First-principles data

compound, symmetry, case, measured, functional, remark, result
PtPd5Si3, Amm2, "neutral platinum antisite on the silicon site (Pt_{Si}) (next to 7 Pd and 2 Pt), 36 atoms per supercell, pure elements as reference", -, DFT (PBEsol), -, formation energy 4.15 eV
Si2GeSn, R3m, "Mg substituting for Sn, 1 in 7", -, AM05, doubtful: it includes the strain energy of another functional's geometry, substitution energy 1.50 eV
Au5Sn, R32, "indium at the tin position (In_{Sn}), 1/4 substitution", -, TPSS, -, N(E) within ~0.4 eV of E_F 0.292 states/eV per atom
TiSi2, Immm, "(010) surface, 8.5 Å film", -, DFT (PBE), -, total density of states (TDOS) at E_F 0.349 states/eV per atom
Ti2TaPd3Si3, Amm2, -, -, LAK, -, N(E) within ~0.4 eV of E_F 0.493 states/eV per atom
Ca2TiSnO6, I4/m, -, -, PBEsol+U, doubtful, m_h* (harmonic average over directions) 2.132 m0
WMoC, P3m1, -, -, DFT (PBEsol), -, incompressibility 312 GPa
BiSeI, Pnma, -, optical gap 1.3 eV (light polarised E parallel to c), rev-vdW-DF2, -, calculated largest spacing between adjacent energy levels near the Fermi level 1.490 eV; calculated energy gap between occupied and unoccupied states 1.490 eV
Sn2GeSe6, P-31m, "nanosheet, 2-layer stack", -, rev-vdW-DF2, -, conduction band minimum below the vacuum level 5.76 eV
Sr2FeO3Cl, P4/nmm, -, -, DFT (PBEsol), doubtful, N(E) within ~0.4 eV of E_F 0.281 states/eV per atom; spin polarization around the Fermi energy -57.49 %
Ra, Im-3m, -, -, DFT-LDA, -, N(E) within ~0.2 eV of E_F 1.143 states/eV per atom; mean magnitude of the group velocity on the Fermi surface 3.581 10⁵ m/s
In4P3As(010), Cm, 4.2 Å thick film, -, DFT (r2SCAN), -, nearest-neighbor distance averaged over all atoms 2.499 angstrom; height difference between the highest and lowest nuclei in the film 2.905 angstrom; minimum atomic pair distance r_min 2.484 angstrom
Li2AuGe, F-43m, "palladium at the gold position (Pd_{Au}), 1/8 substitution", -, revTPSS, "doubtful: the k-mesh, or the interpolation on it, may be too coarse", N(E) within ~0.4 eV of E_F 0.255 states/eV per atom
Bi8Te5Se, P2/m, -, -, DFT-LDA, doubtful: it includes the strain energy of another functional's geometry, formation enthalpy -0.16 eV atom⁻¹
SnGeBi2Sb2Te8, -, nanosheet, -, HSEsol, -, calculated band gap 0.36 eV
Fe2Ni, -, "(10-10) slab, approximately 10 Å thick, {211} in cubic notation", -, AM05, -, magnetic moment 1.99 μB/atom
In3P2As, I-4m2, -, -, PBE+D3(BJ), doubtful: the gap is so narrow that the bands may be crossed or inverted, calculated minimum direct band gap 0.060 eV
tau-boride Ti3Co20B6, -, "neutral interstitial cobalt (Co_{i}), 29 atoms per supercell, pure elements as reference", -, DFT (PBE), -, formation energy 2.26 eV
CoNiCu2(110), Pmmm, 6.1 Å thick film, -, DFT (PBEsol), -, N(E) within ~0.2 eV of E_F 1.112 states/eV per atom; spin polarization around the Fermi energy -69.35 %; largest single-site spin moment (m_max) 1.710 Bohr magnetons
In2Al2As3Sb, Pmm2, -, -, DFT (PBEsol), -, ω_max(Γ) of the simulation cell 335.6 cm-1
Ti2CSn MAX phase(11-20), -, 6.3 Å thick film, -, DFT (PBE), -, workfunction 3.60 eV
SnSiO4(100), P-421m, 8.9 Å thick film, -, r2SCAN+rVV10, -, conduction band minimum below the vacuum level 5.29 eV
Si2CO2, I-4m2, "nanosheet, 2-layer stack", -, HSE06@PBE, -, calculated minimum direct band gap 4.057 eV
ZrTiO4, Pmc21, "nitrogen at the oxygen position (N_{O}) (next to 2 Zr), 1/16 substitution", -, DFT (PBE), doubtful, net magnetic moment of the simulation cell (spin only) 1 Bohr magnetons; largest single-site spin moment (m_max) 0.607 Bohr magnetons